Computed values

low-density amorphous structure of InGaZnO4 at 4.75 grams per cubic centimetre, O atom (of a hydroxyl; neighbours Ga at 1.85 Å (which has 4 O), In at 2.40 Å (5 O), In at 2.46 Å (5 O); H at 1.009 Å; 1.01 Å from the defect) at interstitial H (charge -1; as a hydroxyl; nearest metals Ga at 2.4 Å, Zn at 2.5 Å, In at 2.5 Å, Zn at 3.0 Å and In at 3.0 Å)
functional: r²SCAN
remark: such values missed their lab check; a learned potential made the glass; it may ionize in a larger cell; metals trap two of the electrons, and in HSE06 such forms are almost never as stable as charge +1
C_Q (e²qQ/h) of ¹⁷O: 5.32 MHz
quadrupole asymmetry parameter η: 0.70